Computed values

Al3Sc (No. 221), copper on an aluminum site at a coherent twin boundary (CTB) on (111), a mirror twin, relative to its site in the bulk
functional: PBEsol on rescaled r2SCAN geometries (VASP)
remark: not checked against measurements
site energy (0.0 Å from the fault's middle, beside 8 Al and 4 Sc): -0.107 eV
site energy (2.3 Å from the fault's middle, beside 8 Al and 4 Sc): 0.032 eV